DFT results

We ran r²SCAN+rVV10 on the etch step (*O)3SiF + HF(g) + iPrOH(g) → (*O)2SiF2 + *OH + CH3(CH(CH3)(OH))(g) (HF breaking the Si-O back bond, with iPrOH as the proton's relay) on α-cristobalite SiO<sub>2</sub>(101) slab terminated by 4.9 single Si–OH groups per nm² of surface (1.63 nm² cell) (remark: not checked against measurements; a better way to the gas may need less) and found that its E<sub>des</sub> of the gaseous product is 0.77 eV.